Calculated properties

crystal & space group & case & method & remark & result \\
\hline
Pt₂CuGa & P4/mmm, tetragonal & - & LDA (VWN) & - & density of states within about 0.2 eV of the Fermi energy 0.198 states/eV per atom; average Fermi velocity 5.048 10⁵ m/s \\
In₂SnSb & R3m, rhombohedral & - & vdW-DF-cx & - & density of states within about 0.2 eV of the Fermi energy 0.459 states/eV per atom; average Fermi velocity 7.832 10⁵ m/s \\
Hf₂VRu & P4/mmm, tetragonal & - & DFT-r2SCAN & not the ground state & density of states within about 0.2 eV of the Fermi energy 0.529 states/eV per atom; average Fermi velocity 3.149 10⁵ m/s; spin polarization near the Fermi level -60.86 %; maximum atom-resolved spin moment 2.204 μ_B; ħω_p (directional average) 3.616 eV; ħω_p,ab 3.774 eV \\
Fe₅Ga & Cmmm, orthorhombic & (001) biaxial strain, ε = +1.6% & DFT (LDA) & - & density of states within about 0.2 eV of the Fermi energy 0.986 states/eV per atom; spin polarization near the Fermi level -18.66 %; maximum atom-resolved spin moment 2.345 μ_B \\
Nb5Ni & Cmmm & -2% biaxial strain in the (001) plane & DFT-PBEsol & - & density of states within about 0.2 eV of the Fermi energy 0.966 states/eV per atom; strain energy 11.41 meV atom⁻¹; average in-plane stress (tensile positive) -5.579 GPa \\
SrPtCuZn & R3m, rhombohedral & +2.4% [11̄00] uniaxial strain & AM05 & - & density of states within about 0.2 eV of the Fermi energy 0.396 states/eV per atom; average Fermi velocity 6.172 10⁵ m/s \\
CaScB₄ & P6/mmm, hexagonal & - & optB88-vdW & - & density of states within about 0.2 eV of the Fermi energy 0.227 states/eV per atom \\
ZrPd₃Au₂ & Cmmm, orthorhombic & (001)-plane biaxial strain: +2%, cell clamped out of plane & DFT (LDA) & - & density of states within about 0.2 eV of the Fermi energy 0.353 states/eV per atom \\